Compound, Symmetry, Case, Method, Remark, Result
Al3Sc, "Pm-3m, No. 221", Ga_{Al}, RPBE, not checked against measurements, "formation energy relative to that of Ga's most stable site (extreme Al-rich limit, where a native defect costs no energy) 0.00 eV; formation energy relative to that of Ga's most stable site (extreme Sc-rich limit, where a native defect costs no energy) 0.00 eV; formation energy relative to that of Ga's most stable site (chemical potentials midway between their two extremes) 0.00 eV"
CoSi, "P213, No. 198", Ga_{Co}, r²SCAN, not checked against measurements; may not be converged with the cell's size, "formation energy relative to that of Ga's most stable site (extreme Co-rich limit, where a native defect costs no energy) 3.87 eV; formation energy relative to that of Ga's most stable site (extreme Si-rich limit, where a native defect costs no energy) 0.51 eV; formation energy relative to that of Ga's most stable site (chemical potentials midway between their two extremes) 2.19 eV"